Task: estimate the r2SCAN meta-GGA result for rhombohedral Ca2Rh3As (calcium rhodium arsenide) [R-3m, #166].
Answer: mass per unit volume 7.34 g/cm3, cohesive energy 4.63 eV per atom and total DOS at the Fermi energy 0.483 per eV per atom

Task: estimate the r²SCAN+rVV10 result for monoclinic BOF [Pc, #7] (NSP calculation).
Answer: mass per unit volume 2.19 g/cm3 and cohesive energy 6.07 eV per atom